Computed values

When monoclinic CsBiO2 (110) (space group C2/c) is calculated with r²SCAN, the γ_surf is 0.21 J/m2.

When orthorhombic La4Ir (102) (space group Pbcm) is calculated with PBEsol, the γ_surf is 0.85 J/m2.

When the (001) surface of Pd4AlSb (space group Pnma) is calculated with r²SCAN, the γ_surf is 1.10 J/m2.

When the (130) surface of YMg2Pt (space group Cmcm) is calculated with r²SCAN, the γ_surf is 1.06 J/m2.

When tetragonal AgCuHgGeTe4 (102) (space group I-4) is calculated with r2SCAN+rVV10, the γ_surf is 0.42 J/m2.

We ran r2SCAN+rVV10 on triclinic Na6MgZr3Si2O8(PO4)4 (1-20) (space group P1) and found that its γ_surf is 1.03 J/m2.

When monoclinic Ag2PbHgSe2S2 (201) (space group C2) is calculated with r2SCAN+rVV10, the γ_surf is 0.39 J/m2.

We ran r²SCAN on tetragonal LiCu15Zn8Ge8S32 (101) (space group P-4) and found that its γ_surf is 0.57 J/m2.

We ran PBEsol on hexagonal Zr5CuBi3 (21-30) (space group P63/mcm) and found that its γ_surf is 1.34 J/m2.

We ran r2SCAN+rVV10 on monoclinic CuMgInTe3 (51-2) (space group Cm) and found that its γ_surf is 0.47 J/m2.

We ran r2SCAN+rVV10 on monoclinic CsAu2Bi2 (11-1) (space group P21/m) and found that its γ_surf is 0.45 J/m2.

We ran r²SCAN on the (001) surface of CrPd6Te2 (space group I-4m2) and found that its γ_surf is 0.12 J/m2.